* hafnon (hafnium silicate), hafnium–oxygen divacancy (V_{Hf}–V_{O}), ground-state structure at each charge state q: HSE06 (remark: not checked against measurements) relaxation volume (charge -3, Fermi level at the valence band top) 9.0 Å³, relaxation volume (charge -3, Fermi level at the conduction band bottom) -2.9 Å³
* monoclinic HfO2 (P21/c), C on O's site next to F on O's site, in its lowest form at each charge: r2SCAN (remark: not checked against measurements) relaxation volume (charge -1, Fermi level at the valence band top) 8.3 Å³, relaxation volume (charge -1, Fermi level at the conduction band bottom) 7.4 Å³, slope of the formation energy with tensile biaxial strain in the (001) plane (charge -1, Fermi level at the valence band top) -117 meV/%, slope of the formation energy with tensile strain under uniaxial stress along [100] (charge -1, Fermi level at the valence band top) -104 meV/%
* wurtzite GaN (P63mc), Ta on Ga's site, in its lowest form at each charge: HSE06 (remark: not checked against measurements) relaxation volume (charge +1, Fermi level at the valence band top) 6.1 Å³, relaxation volume (charge +1, Fermi level at the conduction band bottom) 12.2 Å³, slope of the formation energy with tensile biaxial strain in the (001) plane (charge +1, Fermi level at the valence band top) -182 meV/%, slope of the formation energy with tensile strain under uniaxial stress along [100] (charge +1, Fermi level at the valence band top, minimum over orientations) -82 meV/%, slope of the formation energy with tensile strain under uniaxial stress along [100] (charge +1, Fermi level at the valence band top, maximum over orientations) -52 meV/%
* B2 ruthenium aluminide (Pm-3m), Pd incorporated on the Al sublattice (Pd_{Al}): RPBE (remark: not checked against measurements) relaxation volume 2.9 Å³, slope of the formation energy with tensile biaxial strain in the (001) plane -37 meV/%, slope of the formation energy with tensile strain under uniaxial stress along [100] -13 meV/%
* monoclinic gallium oxide, F–vacancy complex (F_{O}–V_{O}), ground-state structure at each charge state q: DD-r²SCAN (remark: not checked against measurements) relaxation volume (charge +1, Fermi level at the valence band top) -2.0 Å³, relaxation volume (charge +1, Fermi level at the conduction band bottom) 5.2 Å³, slope of the formation energy with tensile biaxial strain in the (001) plane (charge +1, Fermi level at the valence band top) 105 meV/%, slope of the formation energy with tensile strain under uniaxial stress along [100] (charge +1, Fermi level at the valence band top) -32 meV/%
* tetragonal germanium dioxide, Y incorporated on the Ge sublattice (Y_{Ge}), ground-state structure at each charge state q: HSEsol (remark: not checked against measurements) relaxation volume (charge 0) 15.8 Å³
* diamond cubic silicon (Fd-3m), N-vacancy complex (N_{Si}–V_{Si}), at the global minimum of its migration energy profile: PBEsol (remark: the same calculation in r2SCAN missed its lab check) relaxation volume (charge -1, Fermi level at the valence band top) -36.8 Å³, relaxation volume (charge -1, Fermi level at the conduction band bottom) -33.7 Å³
* Al (Fm-3m), Sn on Al's site next to a vacancy of Al, in the lowest form on its migration path: r2SCAN (remark: the same calculation in PBEsol missed its lab check) relaxation volume 6.0 Å³